Q: What does GGA-PBEsol give for SbSeO (I4/mmm)?
A: The energy of formation is -0.70 eV per atom.

Q: What does optB88-vdW give for ordered SnS0.5Se0.5 (I4_1/amd)?
A: The energy of formation is -0.52 eV per atom.

Q: What does HSE give for ordered Cs0.5K0.5Li2As0.5P0.5 (Pmm2)?
A: The energy of formation is -0.62 eV per atom.

Q: What does r²SCAN give for titanium sulfide (Ti2S) (P6_3/mmc)?
A: The energy of formation is -1.11 eV per atom.

Task: estimate the PET-OMat-S (machine-learned potential) result for Hf2Ti2CN3 (Pmm2).
Answer: energy of formation -1.58 eV per atom

Q: What does MS2 give for cesium sodium titanium telluride (Cs2Na2TiTe4) (C222) (remark: doubtful: it includes the strain energy of another functional's geometry)?
A: The energy of formation is -0.99 eV per atom.

Task: estimate the r²SCAN+D3(BJ)-ATM result for ordered Ba1.5Sr0.5N2Cl (P1).
Answer: energy of formation -1.47 eV per atom

Task: estimate the PET-OMat-S (machine-learned potential) result for intermetallic MgCaAuAg (F-43m).
Answer: energy of formation -0.49 eV per atom

Task: estimate the PET-OMat-S (machine-learned potential) result for inverse Heusler Fe2CoGa.
Answer: energy of formation -0.14 eV per atom

Q: What does r²SCAN give for CdIn2GeN4 (I-42m)?
A: The energy of formation is -0.09 eV per atom.

Task: estimate the GGA-PBEsol result for ZrTiAg (P4/nmm).
Answer: energy of formation -0.10 eV per atom

Task: estimate the r²SCAN+D3(BJ) result for Y2OS2 (Cmc2_1).
Answer: energy of formation -3.02 eV per atom

Task: estimate the SevenNet-l3i5 (machine-learned potential) result for Y2HfNiCu2Al3 (Amm2).
Answer: energy of formation -0.51 eV per atom

Q: What does GGA-PBEsol give for calcium copper silicide (CaCu2Si) (P6_3/mmc)?
A: The energy of formation is -0.34 eV per atom.

Q: What does RPA@r²SCAN give for intermetallic TiTa5 (C2/m)?
A: The energy of formation is 0.05 eV per atom.

Q: What does AM05 give for TiMo2Si2C5 (P3m1)?
A: The energy of formation is 0.15 eV per atom.

Q: What does PET-OMAD-S (machine-learned potential) give for ordered TiSi0.5Ge0.5 (Amm2)?
A: The energy of formation is -0.76 eV per atom.

Q: What does LDA+SOC give for NbSn2PtS8 (P2/m) (remark: doubtful: it includes the strain energy of another functional's geometry)?
A: The energy of formation is -0.59 eV per atom.

Task: estimate the r²SCAN+SOC result for AgTlGeF6 (P312).
Answer: energy of formation -2.21 eV per atom

Q: What does r²SCAN+D3(BJ) give for AlGaSSe2 (R3m)?
A: The energy of formation is -0.93 eV per atom.

Q: What does BEEF-vdW give for intermetallic ZrZn (P4/mmm)?
A: The energy of formation is -0.28 eV per atom.

Task: estimate the r²SCAN result for intermetallic CrZnAl2 (I-4m2) (remark: doubtful: a missing or small moment may come from starting with too little spin, or none).
Answer: energy of formation -0.04 eV per atom

Task: estimate the PBEsol+D3 result for Ba2HgTe2F2 (P-4m2).
Answer: energy of formation -2.35 eV per atom

Q: What does r²SCAN+rVV10 give for intermetallic NiCu2Al (I4/mmm)?
A: The energy of formation is -0.26 eV per atom.

Task: estimate the RPA@PBEsol result for intermetallic Mn2FeAl (P4/mmm) (remark: doubtful: it includes the strain energy of another functional's geometry).
Answer: energy of formation -0.07 eV per atom

Task: estimate the HSE result for ordered Si0.25Ge0.75O2 (P1).
Answer: energy of formation -1.98 eV per atom

Q: What does r²SCAN+D3(BJ)+SOC give for scandium zirconium mercury nitride (ScZr2HgN) (P4/mmm)?
A: The energy of formation is -1.14 eV per atom.

Task: estimate the r²SCAN result for cesium lanthanum cadmium telluride (CsLaCdTe3) (Cmcm).
Answer: energy of formation -1.39 eV per atom

Task: estimate the r²SCAN+SOC result for ordered NaIn0.5Al0.5Se0.5S1.5 (P1).
Answer: energy of formation -1.23 eV per atom

Q: What does optB88-vdW give for intermetallic VRh3 (P6_3/mmc)?
A: The energy of formation is -0.40 eV per atom.

Task: estimate the OFR2 result for intermetallic WCo (P4/mmm).
Answer: energy of formation 0.05 eV per atom

Q: What does BEEF-vdW give for Ba4MgZn3Ge4 (I-42m)?
A: The energy of formation is -0.49 eV per atom.